{"compound": "amorphous InGaZnO_x (In/Ga/Zn molar ratio 3/1/2)", "system": "In atom (bonded to 5 O; 3.97 Å from the defect) at an O vacancy holding two H (charge +2; as one H on metal and a hydroxyl; the missing O was bonded to 2 In, 1 Ga and 1 Zn; nearest metals In at 2.0 Å, In at 2.2 Å, Ga at 2.2 Å, Zn at 2.9 Å and Ga at 3.4 Å)", "method": "HSE06 on r2SCAN geometries", "remark": "such values missed their lab check, which had only other elements; a learned potential made the glass", "quadrupole coupling C_Q of ¹¹⁵In [MHz]": -232}